Task: estimate the r2SCAN result for the (110) SrCuMnSe₃ surface [Cmcm, no. 63] (3.7 Å film).
Answer: mean nearest-neighbour (NN) spacing 2.470 Å, vertical distance between the film's topmost and bottommost nuclei 2.649 Å and minimum nearest-neighbour distance 2.318 Å

Task: estimate the HSE06 result for the (11-20) CdHg₂Zn₂S₅ surface [R3m, no. 160] (8.0 Å film).
Answer: mean nearest-neighbour (NN) spacing 2.384 Å, vertical distance between the film's topmost and bottommost nuclei 6.821 Å and minimum nearest-neighbour distance 2.251 Å

Q: What does r2SCAN give for the (10-10) Ba₆PtNi surface [P-31c, no. 163] (13.2 Å film)?
A: The mean nearest-neighbour (NN) spacing is 3.028 Å, the vertical distance between the film's topmost and bottommost nuclei is 11.26 Å and the minimum nearest-neighbour distance is 2.917 Å.

Task: estimate the HSE06 result for the (110) NaO surface [Cmce, no. 64] (10.7 Å film).
Answer: mean nearest-neighbour (NN) spacing 1.889 Å, vertical distance between the film's topmost and bottommost nuclei 9.336 Å and minimum nearest-neighbour distance 1.490 Å

Task: estimate the r2SCAN result for the (110) IrRhAl₂ surface [Fm-3m, no. 225] (10.5 Å film).
Answer: mean nearest-neighbour (NN) spacing 2.535 Å, vertical distance between the film's topmost and bottommost nuclei 8.617 Å and minimum nearest-neighbour distance 2.485 Å

Task: estimate the HSE06 result for the (100) Ca₃N₂ surface [C2/m, no. 12] (19.4 Å film).
Answer: mean nearest-neighbour (NN) spacing 2.378 Å, vertical distance between the film's topmost and bottommost nuclei 18.39 Å and minimum nearest-neighbour distance 2.306 Å

Task: estimate the r2SCAN result for the (10-11) Ca₄Zn₂Al surface [R-3m, no. 166] (8.7 Å film).
Answer: mean nearest-neighbour (NN) spacing 2.943 Å, vertical distance between the film's topmost and bottommost nuclei 7.553 Å and minimum nearest-neighbour distance 2.449 Å

Q: What does HSE06 give for the (0001) BiF₃ surface [P-3c1, no. 165] (3.6 Å film)?
A: The mean nearest-neighbour (NN) spacing is 2.219 Å, the vertical distance between the film's topmost and bottommost nuclei is 2.382 Å and the minimum nearest-neighbour distance is 2.131 Å.

Task: estimate the r2SCAN result for the (100) surface of YMnFeGe2 [I-4m2] (5.8 Å film).
Answer: mean nearest-neighbour (NN) spacing 2.530 Å, vertical distance between the film's topmost and bottommost nuclei 4.138 Å and minimum nearest-neighbour distance 2.354 Å

Task: estimate the r2SCAN result for the (100) Y₅TeSe₅ surface [C2/m, no. 12] (12.2 Å film).
Answer: mean nearest-neighbour (NN) spacing 2.808 Å, vertical distance between the film's topmost and bottommost nuclei 10.57 Å and minimum nearest-neighbour distance 2.732 Å

Task: estimate the r2SCAN result for the (001) MgCu₄P₂ surface [P4₂/mnm, no. 136] (3.7 Å film).
Answer: mean nearest-neighbour (NN) spacing 2.262 Å, vertical distance between the film's topmost and bottommost nuclei 3.614 Å and minimum nearest-neighbour distance 2.231 Å

Q: What does r2SCAN give for the (010) In₃Al₂N₃P₂ surface [Cm, no. 8] (3.6 Å film)?
A: The mean nearest-neighbour (NN) spacing is 1.987 Å, the vertical distance between the film's topmost and bottommost nuclei is 4.625 Å and the minimum nearest-neighbour distance is 1.782 Å.

Q: What does r2SCAN+D3(BJ) give for a nanosheet of NbTe₂ [P6₃/mmc, no. 194] (2 layers)?
A: The mean nearest-neighbour (NN) spacing is 2.796 Å, the thickness excluding van der Waals radii is 10.46 Å and the mean interlayer spacing ⟨d⟩ is 6.803 Å.

Task: estimate the r2SCAN result for the (110) half-Heusler HfRhAs surface (6.4 Å film).
Answer: mean nearest-neighbour (NN) spacing 2.550 Å, vertical distance between the film's topmost and bottommost nuclei 4.404 Å and minimum nearest-neighbour distance 2.503 Å

Q: What does r2SCAN give for the (11-20) MgSc₄AgZn₂ surface [R-3m, no. 166] (9.6 Å film)?
A: The mean nearest-neighbour (NN) spacing is 2.836 Å, the vertical distance between the film's topmost and bottommost nuclei is 7.911 Å and the minimum nearest-neighbour distance is 2.759 Å.

Q: What does PBEsol give for the (100) BaAuBiSe₃ surface [P2₁/m, no. 11] (8.4 Å film)?
A: The mean nearest-neighbour (NN) spacing is 2.702 Å, the vertical distance between the film's topmost and bottommost nuclei is 7.851 Å and the minimum nearest-neighbour distance is 2.523 Å.